Calculated properties

compound & system & method & remark & result \\
\hline
Ti-alloyed polar Pca2₁ Hf$_{0.5}$Zr$_{0.5}$O$_{2}$ with Ti on 6.25% of cation sites & (111) layer under equibiaxial strain of 0%, one Hf$_{15}$Zr$_{15}$Ti$_{2}$O$_{64}$ special quasi-random cell, domain-wall-free polarization reversal through the tetragonal phase & LDA & not checked against measurements & switching barrier 54.4 meV per formula unit; energy of the reversed state relative to the start, with the dopants left in place 2.2 meV per formula unit; spontaneous polarization (half the charge switched along c) 57.3 μC/cm² \\
interstitial F in amorphous InGaZnO4 (cooled at 270 K/ps) & at a site where it rests at charge -1 as a fluoride ion, with F bonded to Zn at 2.02 Å, Zn at 2.16 Å, In at 2.22 Å, Fermi level at the conduction band minimum, against ½F2 & r²SCAN & a learned potential made the glass; not checked against measurements; one site in one model & formation energy (charge -1) -3.10 eV \\